| Compound | Symmetry | Theory | Result |
|---|---|---|---|
| PtNi3 | P4/mmm | GGA-PBEsol | cell length a 2.613 Å; unit-cell edge length c 6.866 Å; ρ 13.15 g/cm3; average distance from each atom to its closest neighbor 2.480 Å; separation of the closest pair of atoms 2.436 Å |
| Zn2PI | No. 160 | PBE+D3(BJ) | formation enthalpy -0.36 eV per atom |